Relaxed structures from a DFT study of an adatom of Au on the S face on free-standing monolayer WSSe (Janus 2H)

They can include metastable forms and reference structures, such as a clean host or a free molecule. Learned potentials proposed many of the starting structures, and made any amorphous part.

A slab (AuS36Se36W36, charge +2, net moment 1 μB), relaxed in r2SCAN+rVV10:
109
Lattice="19.4011 0 0 -9.7005 16.8018 0 0 0 19" pbc="T T F"
Se 0.001 1.873 6.81
Se 3.233 1.868 6.813
Se 6.469 1.866 6.805
Se 9.699 1.866 6.806
Se 12.935 1.868 6.813
Se 16.167 1.873 6.81
Se -1.616 4.669 6.812
Se 1.621 4.667 6.808
Se 4.849 4.665 6.804
Se 8.084 4.67 6.804
Se 11.319 4.665 6.805
Se 14.547 4.668 6.808
Se -3.231 7.466 6.804
Se -0.002 7.466 6.804
Se 3.234 7.469 6.804
Se 6.47 7.466 6.805
Se 9.698 7.466 6.805
Se 12.934 7.469 6.804
Se -4.853 10.266 6.803
Se -1.616 10.27 6.803
Se 1.62 10.266 6.804
Se 4.849 10.264 6.81
Se 8.084 10.27 6.811
Se 11.319 10.264 6.81
Se -6.466 13.07 6.809
Se -3.231 13.067 6.805
Se -0.002 13.067 6.805
Se 3.233 13.07 6.809
Se 6.463 13.06 6.811
Se 9.705 13.061 6.81
Se -8.075 15.866 6.813
Se -4.85 15.867 6.807
Se -1.616 15.872 6.804
Se 1.617 15.867 6.807
Se 4.841 15.866 6.812
Se 8.084 15.87 6.839
W 0.032 0.017 8.517
W 3.241 0.001 8.513
W 12.927 0.001 8.514
W 16.136 0.017 8.516
W -1.617 2.803 8.514
W 1.613 2.804 8.513
W 4.857 2.799 8.507
W 8.084 2.807 8.505
W 11.311 2.799 8.508
W 14.555 2.804 8.513
W 0.007 5.601 8.507
W 3.236 5.607 8.505
W 6.463 5.597 8.505
W 9.705 5.597 8.505
W 12.932 5.607 8.506
W 16.161 5.601 8.507
W -4.845 8.398 8.504
W -1.617 8.407 8.503
W 1.612 8.398 8.504
W 4.855 8.394 8.506
W 8.084 8.404 8.508
W 11.313 8.394 8.506
W -6.464 11.204 8.507
W -3.239 11.197 8.503
W 0.006 11.197 8.503
W 3.231 11.204 8.507
W 6.461 11.195 8.513
W 9.707 11.196 8.513
W -4.844 14 8.507
W -1.616 14.009 8.504
W 1.611 13.999 8.507
W 4.852 13.997 8.514
W 8.084 13.969 8.515
W 11.316 13.997 8.514
W -3.236 16.799 8.506
W 0.003 16.799 8.506
S 0.003 1.878 10.048
S 3.239 1.873 10.041
S 6.473 1.865 10.037
S 9.695 1.866 10.037
S 12.93 1.873 10.041
S 16.165 1.878 10.048
S -1.616 4.677 10.038
S 1.623 4.673 10.04
S 4.849 4.667 10.038
S 8.084 4.671 10.036
S 11.319 4.667 10.038
S 14.545 4.673 10.04
S -3.23 7.468 10.037
S -0.003 7.469 10.036
S 3.233 7.471 10.037
S 6.47 7.463 10.038
S 9.698 7.463 10.038
S 12.935 7.471 10.037
S -4.851 10.264 10.037
S -1.616 10.271 10.035
S 1.618 10.264 10.037
S 4.842 10.259 10.038
S 8.084 10.265 10.042
S 11.326 10.259 10.038
S -6.46 13.067 10.04
S -3.228 13.064 10.035
S -0.005 13.065 10.035
S 3.228 13.067 10.04
S 6.462 13.055 10.047
S 9.706 13.055 10.047
S -8.068 15.865 10.046
S -4.844 15.865 10.041
S -1.616 15.872 10.037
S 1.611 15.865 10.041
S 4.835 15.865 10.045
S 8.083 15.87 9.97
Au 8.073 15.871 12.197

A slab (AuS36Se36W36, charge -2, net moment 1 μB), relaxed in r2SCAN+rVV10:
109
Lattice="19.4011 0 0 -9.7005 16.8018 0 0 0 19" pbc="T T F"
Se 0.017 1.867 6.799
Se 3.246 1.867 6.8
Se 6.48 1.874 6.791
Se 9.714 1.875 6.789
Se 12.95 1.875 6.789
Se 16.185 1.874 6.792
Se -1.601 4.674 6.798
Se 1.631 4.672 6.799
Se 4.864 4.675 6.798
Se 8.097 4.676 6.791
Se 11.332 4.676 6.792
Se 14.567 4.676 6.792
Se -3.224 7.48 6.799
Se 0.013 7.476 6.799
Se 3.25 7.476 6.799
Se 6.487 7.48 6.8
Se 9.719 7.479 6.792
Se 12.945 7.478 6.791
Se -4.845 10.281 6.804
Se -1.609 10.276 6.799
Se 1.632 10.274 6.798
Se 4.873 10.277 6.799
Se 8.108 10.28 6.802
Se 11.332 10.29 6.79
Se -6.466 13.068 6.79
Se -3.224 13.077 6.791
Se 0.014 13.073 6.792
Se 3.25 13.073 6.791
Se 6.488 13.077 6.792
Se 9.729 13.068 6.789
Se -8.068 15.865 6.803
Se -4.837 15.87 6.792
Se -1.603 15.875 6.792
Se 1.631 15.875 6.789
Se 4.866 15.875 6.791
Se 8.1 15.87 6.792
W 0.011 0 8.495
W 3.253 -0.001 8.493
W 6.48 0.009 8.486
W 9.717 0.008 8.484
W 12.947 0.008 8.483
W 16.183 0.008 8.486
W -1.601 2.804 8.49
W 1.631 2.805 8.495
W 4.866 2.804 8.491
W 8.098 2.808 8.485
W 11.332 2.806 8.484
W 14.566 2.808 8.486
W -3.221 5.61 8.491
W 0.016 5.608 8.494
W 3.247 5.609 8.493
W 6.485 5.609 8.491
W 9.713 5.608 8.486
W 12.95 5.608 8.485
W -4.845 8.407 8.495
W -1.605 8.41 8.493
W 1.632 8.407 8.494
W 4.867 8.411 8.495
W 8.108 8.409 8.493
W 11.333 8.421 8.48
W -6.469 11.218 8.507
W -3.223 11.217 8.495
W 0.011 11.209 8.491
W 3.252 11.21 8.49
W 6.487 11.215 8.494
W 9.731 11.218 8.508
W -8.07 13.991 8.508
W -4.846 14.002 8.48
W -1.602 14.007 8.484
W 1.632 14.008 8.486
W 4.865 14.008 8.486
W 8.112 14.001 8.479
S 0.013 1.869 10.019
S 3.25 1.868 10.018
S 6.484 1.873 10.016
S 9.715 1.874 10.011
S 12.948 1.873 10.011
S 16.182 1.872 10.015
S -1.604 4.672 10.017
S 1.633 4.673 10.021
S 4.866 4.674 10.017
S 8.101 4.673 10.016
S 11.333 4.674 10.009
S 14.563 4.674 10.015
S -3.223 7.477 10.019
S 0.013 7.476 10.02
S 3.25 7.474 10.021
S 6.488 7.477 10.018
S 9.725 7.476 10.017
S 12.939 7.474 10.018
S -4.84 10.278 10.026
S -1.606 10.278 10.019
S 1.633 10.278 10.017
S 4.868 10.279 10.019
S 8.103 10.277 10.027
S -3.223 13.084 10.018
S 0.013 13.078 10.015
S 3.249 13.076 10.015
S 6.488 13.084 10.016
S -8.068 15.871 10.027
S -4.831 15.867 10.018
S -1.601 15.875 10.009
S 1.633 15.877 10.011
S 4.863 15.877 10.01
S 8.094 15.866 10.017
S 11.332 10.295 10.051
S -6.469 13.065 10.051
S 9.733 13.065 10.052
Au 11.316 12.146 12.212

A slab (AuS36Se36W36, charge -2, net moment 3 μB), relaxed in r2SCAN+rVV10:
109
Lattice="19.4011 0 0 -9.7005 16.8018 0 0 0 19" pbc="T T F"
Se 0.001 1.867 6.746
Se 3.234 1.865 6.745
Se 6.468 1.867 6.746
Se 9.701 1.866 6.741
Se 12.935 1.866 6.743
Se 16.168 1.866 6.741
Se -1.615 4.667 6.741
Se 1.617 4.667 6.74
Se 4.851 4.667 6.742
Se 8.084 4.667 6.74
Se 11.318 4.667 6.741
Se 14.551 4.667 6.74
Se -3.232 7.466 6.745
Se 0.001 7.467 6.742
Se 3.234 7.467 6.744
Se 6.468 7.467 6.741
Se 9.701 7.466 6.745
Se 12.935 7.467 6.744
Se -4.847 10.265 6.741
Se -1.617 10.268 6.743
Se 1.618 10.268 6.742
Se 4.851 10.268 6.74
Se 8.086 10.268 6.744
Se 11.315 10.265 6.74
Se -3.23 13.066 6.742
Se 0.001 13.068 6.746
Se 3.234 13.067 6.741
Se 6.468 13.067 6.745
Se 9.698 13.067 6.741
Se -8.083 15.872 6.742
Se -4.849 15.872 6.741
Se -1.616 15.868 6.744
Se 1.617 15.868 6.74
Se 4.852 15.868 6.742
Se 8.085 15.868 6.743
Se -6.466 13.068 6.757
W 9.703 -0.001 8.436
W 16.169 -0.001 8.436
W -1.62 2.803 8.436
W 1.621 2.805 8.437
W 4.848 2.803 8.437
W 8.088 2.804 8.436
W 11.315 2.802 8.435
W 14.554 2.803 8.435
W 0.002 5.6 8.435
W 3.233 5.596 8.436
W 6.469 5.6 8.435
W 9.7 5.594 8.436
W 12.936 5.599 8.436
W 16.168 5.594 8.436
W -4.851 8.402 8.438
W -1.612 8.403 8.437
W 1.615 8.402 8.436
W 4.854 8.404 8.436
W 8.08 8.402 8.437
W 11.32 8.404 8.438
W -3.233 11.201 8.439
W 0 11.196 8.437
W 3.235 11.2 8.435
W 6.466 11.196 8.437
W 9.704 11.2 8.439
W 12.933 11.178 8.438
W -4.83 14.014 8.439
W -1.618 14.002 8.438
W 1.622 14.005 8.436
W 4.847 14.003 8.436
W 8.087 14.003 8.438
W 11.299 14.012 8.439
W -9.7 16.798 8.439
W -6.465 16.799 8.439
W -3.235 16.798 8.438
W 3.233 16.798 8.435
S -6.466 13.067 9.925
S 0 1.869 9.96
S 3.234 1.867 9.962
S 6.469 1.869 9.96
S 9.702 1.867 9.961
S 12.935 1.866 9.958
S 16.168 1.867 9.961
S -1.615 4.668 9.961
S 1.617 4.668 9.962
S 4.851 4.668 9.961
S 8.084 4.667 9.962
S 11.318 4.666 9.961
S 14.551 4.666 9.962
S -3.231 7.465 9.959
S 0.002 7.466 9.961
S 3.235 7.467 9.959
S 6.467 7.466 9.961
S 9.7 7.465 9.959
S 12.935 7.465 9.962
S -4.847 10.264 9.967
S -1.616 10.267 9.963
S 1.619 10.267 9.961
S 4.85 10.267 9.962
S 8.084 10.267 9.962
S 11.315 10.264 9.968
S -3.228 13.067 9.967
S 0.003 13.067 9.959
S 3.234 13.067 9.961
S 6.466 13.067 9.959
S 9.697 13.067 9.966
S -8.085 15.872 9.967
S -4.847 15.873 9.968
S -1.614 15.869 9.962
S 1.618 15.868 9.961
S 4.851 15.869 9.96
S 8.083 15.869 9.963
Au -6.468 13.044 12.26
